Calculated properties

| compound | symmetry | case | method | theoretical band gap [eV] |
|---|---|---|---|---|
| monoclinic Na3Mn2BiO6 | C2/m, #12 | P = 10 GPa | PBE0-1/3 | 3.7 |